Task: estimate the HSE06-D3(BJ)//r²SCAN+rVV10 result for the ligand transfer F* + AlCl(CH3)2 → CH3* + AlFCl(CH3), which hands CH3 to a top Hf atom (originally bonded to 6 F) on HfF4(100) surface (periodic surface cell, 1.52 nm² in area) (remark: not checked against measurements).
Answer: ΔE_ads before reaction (negative if bound) -1.74 eV, net reaction energy including product desorption, relative to the separated reactants 0.31 eV, energy of the adsorbed product state with respect to the separated reactants -1.46 eV and desorption energy of the product molecule 1.77 eV

Task: estimate the r2SCAN meta-GGA result for one N atom replacing one O atom in a-In2O3 (mean value over the sites) (remark: a learned potential made the glass; not checked against measurements, and a related check on crystals missed; a single hole may be bound too weakly).
Answer: (1+/0) donor level below the conduction band 0.15 eV, (0/1−) acceptor level below the conduction band 0.08 eV, (1+/0) donor level above the valence band 0.91 eV and (0/1−) acceptor level above the valence band 0.98 eV

Q: What does r²SCAN+rVV10 give for the reaction Al* + PMe3(g) → Al(PMe3)* at a top Al atom (originally bonded to 5 F) on amorphous-phase AlF3 (periodic surface cell, 1.39 nm² in area) (remark: not checked against measurements; a state may be metastable; one site of one small amorphous model)?
A: The reaction energy of the ligand uptake step is -1.14 eV.

Q: What does LAK on r²SCAN geometries give for an In atom (neighbours O at 2.15, 2.16, 2.20, 2.25, 2.25 and 2.27 Å; nearest metal Zn at 3.02 Å; 3.97 Å from the defect) at interstitial H (charge 0; as H on metal; nearest metals Zn at 1.6 Å, Zn at 1.9 Å, In at 2.4 Å, Zn at 3.1 Å and Zn at 3.2 Å) in amorphous In-Zn oxide (In:Zn = 1:1) (remark: a learned potential made the glass; the structure isn't a minimum in HSE06; this form is never the stable one in HSE06)?
A: The s-orbital spin population in the atom's PAW sphere is -0.001 electrons, the p spin population ρ_p inside the atom's PAW sphere is -0.001 electrons and the d-orbital spin population in the atom's PAW sphere is 0.001 electrons.

Task: estimate the rev-vdW-DF2//r²SCAN+rVV10 result for the reaction RuO4 → RuO3* + O* at a full inhibitor layer of pyridine (bound by pyridine → C5H4N* + ½ H2; 4.5 per nm²) on clean TiN(100) surface (1.78 nm² of surface per supercell) (remark: not checked against measurements; from a constrained structure, not a true saddle; its electronic state is in doubt).
Answer: transition-state energy relative to the separated reactants -3.41 eV and increase in TS energy caused by the inhibitor, relative to the uninhibited surface, each at its best site 2.20 eV

Task: estimate the ωB97X-D3(BJ) result for gaseous Ru(allyl)I(CO)3 (name: (allyl)tricarbonyliodoruthenium).
Answer: zero-point energy 2.709 eV

Task: estimate the rev-vdW-DF2 result for Cl in place of one Si atom 5.1 Å below the Si-terminated PtSi(011) surface (axes b < a < c).
Answer: Cl height above the topmost atoms of the clean surface -5.04 Å, distance of Cl from the ideal lattice position 0.45 Å, shortest Cl–Pt distance 2.54 Å, Cl Bader charge -0.40 e and largest shift in a host atom's position 0.66 Å

Task: estimate the scalar-relativistic CCSD(T) result for the Y + Ru system (two neutral atoms in free space) (ΔE = E_pair − ΣE_atom, lowest electronic state identified) (remark: not checked against measurements).
Answer: interaction potential at an internuclear distance of 0.3 Å 10323.8 eV, interaction potential at an internuclear distance of 0.5 Å 2509.1 eV, interaction potential at an internuclear distance of 0.6 Å 1404.7 eV, interaction potential at an internuclear distance of 0.7 Å 842.2 eV, interaction potential at an internuclear distance of 0.8 Å 512.1 eV and interaction potential at an internuclear distance of 0.9 Å 306.7 eV

Q: What does optB88-vdW//rev-vdW-DF2 give for Al(CH3CH(CH3)O)I adsorbed on Al-terminated Al3Ti(110) (remark: the same calculation in rev-vdW-DF2 missed its lab check)?
A: The E_f [Al(s)/CH4(g)/H2O(g)/HI(g)/H2(g) references] is -1.92 eV.

Task: estimate the r2SCAN meta-GGA result for a Zn atom (neighbours O at 1.92, 1.97, 1.99 and 2.14 Å; nearest metal Ga at 3.00 Å; 4.4 Å from the defect) at an O vacancy (charge +1; the missing O was bonded to 4 Zn; nearest metals Zn at 1.7 Å, Zn at 1.7 Å, Zn at 2.2 Å, Zn at 3.2 Å and Zn at 3.3 Å) in amorphous Ga-Zn oxide (Ga:Zn = 1:2) (remark: not checked against measurements; a learned potential made the glass; the structure isn't a minimum in HSE06; the isotropic part lacks core polarization; this form is never the stable one in HSE06).
Answer: isotropic HFCC of ⁶⁷Zn 11.1 MHz, ⁶⁷Zn HFC tensor principal value of least magnitude 10.1 MHz, intermediate-magnitude principal value of the ⁶⁷Zn hyperfine tensor 10.3 MHz and largest-magnitude principal component of the zinc-67 hyperfine interaction 12.8 MHz

Task: estimate the r2SCAN meta-GGA result for a carbon–carbon defect pair (C_i–C_i) in Si-I (charge -1, C2h symmetry, local vibrational mode: the 3rd highest of 5).
Answer: harm. freq. 776 cm-1, vibrational wavenumber in the harmonic approximation using a cell with 64 sites and a single k point 748 cm-1, harmonic wavenumber for ¹²C → ¹³C isotopic substitution at both C sites of the defect 754 cm-1 and harmonic wavenumber for ²⁸Si → ³⁰Si substitution at a site 1.79 Å from the C atom of the defect 771 cm-1

Q: What does TASK give for a Si dangling bond (backed by one Ge, one O and one Si) with Sb in place of the Si near the interface of HfO2/SiO2 on Si0.75Ge0.25(001) strained to Si (0.6 Å below interface 1 on the Si0.75Ge0.25 side, top SiO2/Si0.75Ge0.25(001) interface) (remark: one site in one model; one charge is only metastable; the same calculation in HSE06 missed its lab check)?
A: The Fermi level position above the Si0.75Ge0.25 VBM where the stable charge state changes between 0 and -1 is 0.89 eV, the Fermi level position above the Si0.75Ge0.25 VBM where the stable charge state changes between 0 and -2 is 1.00 eV and the Fermi level position above the Si0.75Ge0.25 VBM where the stable charge state changes between -1 and -2 is 1.11 eV.

Q: What does r²SCAN+rVV10 give for trimethoxy(propyl)silane adsorbed on hydroxylated m-ZrO2(-111) with 4.5 bridging OH/nm² (1.33 nm² of surface per supercell) (remark: not checked against measurements; includes a rearrangement of the surface)?
A: The molecular adsorption energy (negative if bound) is -2.24 eV.

Task: estimate the r2SCAN meta-GGA result for a Zn atom (bonded to 4 O; 3.24 Å from the defect) at an O vacancy holding one H (charge +1; as H on metal; the missing O was bonded to 2 In and 2 Zn; nearest metals In at 2.2 Å, Zn at 2.3 Å, Zn at 3.2 Å, In at 3.3 Å and Ga at 3.5 Å) in amorphous InGaZnO4 of low density (5.24 g/cm³) (remark: such values missed their lab check; a learned potential made the glass; includes a lasting rearrangement of the glass; the sign means little, as η is near 1).
Answer: C_Q (e²qQ/h) of ⁶⁷Zn 30.5 MHz and quadrupolar asymmetry parameter η_Q 0.96

Task: estimate the rev-vdW-DF2 result for CH2CHCC adsorbed on Al/Rh-terminated RhAl(110) (remark: this method missed its lab check).
Answer: E_form using CH4 gas and H2 gas as references 5.44 eV

Q: What does transition-state theory on rev-vdW-DF2//r²SCAN+rVV10 give for H2 adsorbed on a full inhibitor layer of iodoethane (bound by EtI + H* → C2H5* + HI; 4.5 per nm²) on a-Al2O3 with a surface OH coverage of 7.2 per nm² (1.11 nm² of surface per supercell) (remark: r2SCAN+rVV10 missed its lab check on layers' densities and losses; one patch of a glass that a learned potential made; the slab has a lower form)?
A: The activation energy for molecular desorption from the Arrhenius equation at 250 °C is 0.02 eV, the common logarithm of k_des in s⁻¹ for the molecularly adsorbed species leaving intact at 150 °C is 12.9, the common logarithm of k_des in s⁻¹ for the molecularly adsorbed species leaving intact at 250 °C is 13.0, the common logarithm of k_des in s⁻¹ for the molecularly adsorbed species leaving intact at 350 °C is 13.0 and the common logarithm of k_des in s⁻¹ for the molecularly adsorbed species leaving intact at 450 °C is 13.0.

Task: estimate the HSE06 hybrid DFT result for a lanthanum interstitial in beta-Si3N4 (at the energy minimum of the migration path) (remark: not checked against measurements).
Answer: relaxation volume at charge +3, Fermi level at the top of the valence band 8.9 Å^3 and ΔV_rel (q = +3, E_F = E_C) 15.6 Å^3

Q: What does CCSD(T)//ωB97X-D3(BJ) give for the gas-phase DEA channel CF3CF2CH3 + e⁻ → C2F5⁻ + CH3 (parent molecule: 1,1,1,2,2-pentafluoropropane) (remark: not checked against measurements)?
A: The E_th (thermochemical, 0 K) is 2.35 eV.

Q: What does RPBE give for a titanium interstitial in trigonal Al3Ni2 in No. 164 (remark: not checked against measurements)?
A: The ΔE_f relative to the most stable Ti site (Ni-rich limit set by E_f = 0 for a native defect) is 0.00 eV, the ΔE_f relative to the most stable Ti site (Al-rich limit set by E_f = 0 for a native defect) is 0.00 eV and the E_f − E_f,min for Ti sites at mid-range chemical potentials is 0.00 eV.

Q: What does LAK on r²SCAN geometries give for Ta-substituted InGaZnO4 (R3m, 25% of the Zn sublattice, 3.1×10²¹ cm⁻³) (crystalline, Ga and Zn in distinct layers, ordered neutral dopants, lattice constants fixed at pristine r2SCAN values, dopant site symmetry m, SOC neglected) (remark: the same calculation in HSE06 missed its lab check; another form is close in energy, and other methods may prefer it)?
A: The shift of the absorption onset to higher energy on filling the rigid bands of the undoped host with as many electrons is 2.670 eV, the electron effective mass from the plasma frequency (undoped host, rigid bands, same n) is 0.780 m_e and the unscreened plasma energy of the undoped host in the rigid-band approximation at the same electron concentration is 3.29 eV.

Task: estimate the DFT (PBEsol) result for Zn at the [1-210](20-21) STGB in hcp Ru (tilt axis [1-210], boundary plane (20-21)) (solute coverage of one atom per 0.72 nm²) (remark: only its sign in r2SCAN was checked against measurements).
Answer: Rice-Wang change in work of separation per solute atom, solute at its most stable site on either fracture surface (negative if embrittling) -0.91 eV

Task: estimate the r²SCAN+rVV10 result for AlMe3 adsorbed on bare cubic TaN(100), distorted (coverage 0.65 per nm², intact) (remark: the thin slab distorts; the surface is metastable, as it has a lower form).
Answer: sum of the net atomic Bader charges over the adsorbate 0.12 e and ΔΦ -0.13 eV

Q: What does r2SCAN meta-GGA give for an ordered alloy with Sn on 1 of 8 Ge sites in Ge in Fd-3m (neutral Ge7Sn cell of symmetry P-43m, in tension along [111], other stresses relaxed)?
A: The strain perpendicular to both the pulling direction and [1-10] at 1% axial extension is -0.2 %, the strain perpendicular to both the pulling direction and [1-10] at 2.5% axial extension is -0.4 %, the strain perpendicular to both the pulling direction and [1-10] at 5% axial extension is -0.7 %, the strain perpendicular to both the pulling direction and [1-10] at 7.5% axial extension is -0.9 %, the strain perpendicular to both the pulling direction and [1-10] at 10% axial extension is -1.1 % and the strain perpendicular to both the pulling direction and [1-10] at 12.5% axial extension is -1.3 %.

Task: estimate the ωB97M-V//ωB97X-D3(BJ) result for the gas-phase dissociative electron attachment e⁻ + Rh(OMe)3 → Rh(OMe)2⁻ (rearranged) + OCH3 (remark: not checked against measurements; unsure, as CCSD(T) disagrees).
Answer: E_th (thermochemical, 0 K) 0.25 eV

Q: What does RPBE ΔSCF on r²SCAN+rVV10 geometries give for a Cl atom (bonded to Al, and to Ir of the surface) of intact adsorbed AlCl3 on Ir(111), with a quarter layer of O in fcc hollows (2×2) (coverage 0.98 per nm²) (remark: not checked against measurements)?
A: The Cl 2p3/2 CLS vs. Al-bonded Cl in gas-phase AlCl3 (WF of the adsorbate-free surface added) is -2.30 eV.

Q: What does LAK on r²SCAN geometries give for a Zn atom (neighbours O at 1.86, 1.91 and 1.99 Å; H at 1.71 Å; nearest metal Zn at 2.69 Å; 1.71 Å from the defect) at interstitial H (charge 0; as H on metal; nearest metals Zn at 1.7 Å, Zn at 1.8 Å, Zn at 2.1 Å, Zn at 3.5 Å and Ga at 3.5 Å) in a-In–Ga–Zn–O with cation ratio In:Ga:Zn = 2:1:3 (remark: a learned potential made the glass; the structure isn't a minimum in HSE06; this form is never the stable one in HSE06)?
A: The s-orbital spin population in the atom's PAW sphere is -0.005 electrons, the p spin population ρ_p inside the atom's PAW sphere is 0.011 electrons and the d-orbital spin population in the atom's PAW sphere is 0.043 electrons.

Q: What does r²SCAN ΔSCF give for a gallium–oxygen defect pair (Ga_Al–O_N) in wurtzite AlN in No. 186 (charge -1, atom: Ga with 3 N at 2.04 to 2.06 Å, part of the defect) (remark: such values missed their lab check, which had only other elements)?
A: The Ga 2p binding energy minus that of gallium substituting for aluminum in charge state 0 is -1.56 eV, the initial-state Ga 2p binding-energy shift with respect to the Ga_Al defect with charge 0 is -1.20 eV and the final-state screening term in ΔE_B(Ga 2p) relative to Ga_Al(q = 0) is -0.36 eV.

Task: estimate the LAK on r²SCAN geometries result for F-43m SiGe containing 8.7×10²⁰ cm⁻³ of Al_Si defects (3.7% of Si sites) (non-SOC calculation, ordered alloy host at its undoped r2SCAN lattice constants, periodic neutral impurity array) (remark: the same calculation in HSE06 missed its lab check).
Answer: calculated ΔE_g (undoped host, same hole density, jellium background) 0.018 eV, Drude effective mass of the pure host with as many valence-band holes on a homogeneous negative background 0.343 m_e and bare plasma frequency ω_p of the pristine host at equal hole density in a uniform neutralising background 1.87 eV

Task: estimate the DFT (PBEsol) result for a nickel–vacancy defect pair (Ni_Ti–V_Ti) in C54-TiSi2 (at the energy minimum of the migration path) (remark: not checked against measurements).
Answer: relaxation volume -9.6 Å^3

Task: estimate the CCSD(T)//PBE0-D3(BJ) result for the gas-phase reaction TaCl5 + H2S → TaCl4(SH) + HCl (remark: not checked against measurements).
Answer: ΔH(298 K) of reaction 21.7 kJ/mol

Q: What does HSE06 hybrid DFT give for three-coordinate N bonded to three C atoms in place of a dangling-bond Si near the boundary between SiO2 and the ±(0001) faces of 4H-SiC (0.8 Å deep in 4H-SiC, interface 1, Si-face (0001) 4H-SiC/SiO2) (remark: one site in one model)?
A: The M_tot (spin) for charge state 0 is 0.00 μ_B, the shortest interatomic distance from the N atom to a bonded neighbour, C, charge state 0 is 1.574 Å and the Q(N) from IAO analysis, charge state 0 is -0.27 e.

Task: estimate the ωB97M-V//r²SCAN+rVV10 result for SiCl2 on Si0.5Ge0.5(100)-(2×1):H, one H on every dimer atom (associative (non-dissociative) adsorption at 0.82 nm⁻²) (remark: not checked against measurements; one random arrangement of the alloy; at best metastable, as a reacted form is lower in r2SCAN+rVV10).
Answer: adsorption energy, defined as E(adsorbate/surface) − E(surface) − E(free adsorbate) -0.55 eV